{"compound": "Ge9S9AsSe8", "system": "nanosheet, pair arrangement: intermediate", "method": "DFT-LDA", "density of electronic states g(E) within roughly 0.4 eV on either side of the Fermi level [states/eV per atom]": 0.135}
{"compound": "PdAl6Ge2 (palladium aluminum germanide)", "space_group": "P31m, trigonal", "system": "neutral Pd_Al (11-fold site), periodic cell with 27 atoms", "method": "HSE03", "density of electronic states g(E) within roughly 0.4 eV on either side of the Fermi level [states/eV per atom]": 0.236}
{"compound": "Hf-Co-Ni-Al compound Hf3CoNi2Al3", "space_group": "P-62m, hexagonal", "method": "hybrid DFT (HSE06)", "density of electronic states g(E) within roughly 0.4 eV on either side of the Fermi level [states/eV per atom]": 0.436, "maximum zone-centre vibrational frequency of the computational cell [1/cm]": 338.6}
{"compound": "Ti4IrRh", "space_group": "P4/mmm", "method": "hybrid DFT (HSE06)", "density of electronic states g(E) within roughly 0.4 eV on either side of the Fermi level [states/eV per atom]": 0.344}
{"compound": "ZnCrNiO4 (zinc chromium nickel oxide)", "space_group": "Imma, orthorhombic", "method": "hybrid DFT (HSE06)", "density of electronic states g(E) within roughly 0.4 eV on either side of the Fermi level [states/eV per atom]": 0.012, "maximum atom-resolved spin moment [μB]": 2.554}
{"compound": "ThCr2Si2-type Rh2SrAs2", "system": "Sn_As, sublattice concentration 1/10", "method": "WC", "density of electronic states g(E) within roughly 0.4 eV on either side of the Fermi level [states/eV per atom]": 0.669}
{"compound": "MnAl (manganese aluminum)", "space_group": "Pm-3m, cubic", "system": "W_Al, doped with 25% tungsten", "method": "DFT (PBEsol)", "density of electronic states g(E) within roughly 0.4 eV on either side of the Fermi level [states/eV per atom]": 0.811, "spin polarisation near the Fermi level [%]": -76.66, "cell spin magnetic moment [μB]": 4.999, "maximum atom-resolved spin moment [μB]": 1.331}
{"compound": "Y-Rh-Au compound Y2Rh3Au", "space_group": "R-3m, rhombohedral", "system": "Cd_Au, sublattice concentration 1/4", "method": "BEEF-vdW", "density of electronic states g(E) within roughly 0.4 eV on either side of the Fermi level [states/eV per atom]": 0.800}